| Compound | Functional | Remark | Result |
|---|---|---|---|
| non-crystalline Ta₀.₇₇N₀.₂₃ | r2SCAN | a learned potential made the glass | density 15.20 g/cm^3; average number of nearest neighbors per atom 11.1; mean bond distance 2.824 Å; ΔEf -0.401 eV atom⁻¹ |
| non-crystalline silicon aluminum lanthanum oxynitride (Si₀.₅₇Al₀.₂₄La₀.₁₉O₁.₆₂₉N₀.₁₀₄) | r2SCAN | a learned potential made the glass | low-frequency dielectric constant 8.10 |
| non-crystalline silicon yttrium magnesium boron oxynitride (Si₀.₅₁Y₀.₁₉Mg₀.₁₈B₀.₁₂O₁.₂₅₃N₀.₂₇₅) | r2SCAN with HSE06's shift | a learned potential made the glass | calculated Tauc gap 5.36 eV; refractive index at 633 nm 1.726 |
| non-crystalline yttrium silicon oxynitride (Y₀.₉₂Si₀.₀₈O₁.₂₇₈N₀.₁₇₄) | r2SCAN+rVV10 | a learned potential made the glass | density 4.953 g/cm^3; Young's modulus 106 GPa; mean number of nearest neighbours around a cation 5.81; mean bond distance 2.259 Å; ΔEf -3.47 eV atom⁻¹ |